| Compound | Symmetry | Theory | Volume [Å3/atom] |
|---|---|---|---|
| CsAgPdO2 | C2/m | GGA-PBEsol | 17.1 |
| HfMgO4Zn | Cm | SevenNet-l3i5+D3(BJ) (machine-learned potential) | 13.0 |
| Ga3Y | Pm-3m | PET-OMAD-S (machine-learned potential) | 18.6 |
| ordered Si0.5Sn0.5 | Amm2 | TM | 26.5 |